crystal; case; method; remark; result
amorphous Ga2O3; "O atom (bonded to 3 Ga; 2.67 Å from the defect) at an O vacancy holding one H (charge -1; as H on metal; the missing O was bonded to 3 Ga; nearest metals Ga at 1.4 Å, Ga at 1.5 Å, Ga at 2.6 Å, Ga at 2.8 Å and Ga at 3.4 Å)"; r²SCAN; "such values missed their lab check; a learned potential made the glass; the structure isn't a minimum in HSE06; metals trap two of the electrons"; "¹⁷O quadrupole coupling constant (C_Q) 5.50 MHz; quadrupolar asymmetry parameter ηQ 0.41"
vacancy-compensated Sc-doped Pca2₁ HfO2, Sc on 6.25% of cation sites and vacancies on 1.56% of O sites; epitaxial constraint: polar phase (111), biaxial strain -2%, orientation of lowest energy for this phase, 1 SQS, Hf30Sc2O63; r2SCAN+rVV10; not checked against measurements; calculated band gap Eg (counting any defect levels) 3.86 eV
gaseous Rh(cod)(C5H5); derived from a hypothetical crystal (space group P21/c, 4 formula units per primitive cell) with the packing of the Co analogue; rev-vdW-DF2; -; lowest harmonic vibrational frequency 7 cm⁻¹
dissociation of adsorbed N2H4 into adsorbed NH2NH and H on CH3-precovered Ru(0001) (5.9 CH3 per nm²); slab cell with a surface area of 1.02 nm²; optB88-vdW//rev-vdW-DF2; the same calculation in rev-vdW-DF2 missed its lab check on clean surfaces' barriers; "activation barrier relative to the adsorbed reactant 0.84 eV; Ea of the reverse step, with the products adsorbed apart as the reference 1.48 eV; transition-state energy relative to that on the clean surface, both referenced to the gas phase 0.26 eV"